DFT results

- ordered Si0.25Ge0.75C (Cm, monoclinic): GFN1-xTB (tight binding) (remark: doubtful: it includes the strain energy of another functional's geometry) formation energy referenced to the P63mc phases of SiC and GeC -57.83 meV atom⁻¹
- ordered Si0.5Ge0.5C (Cm, monoclinic): HSE06 (remark: doubtful: it includes the strain energy of another functional's geometry) formation energy referenced to the P63mc phases of SiC and GeC 6.971 meV atom⁻¹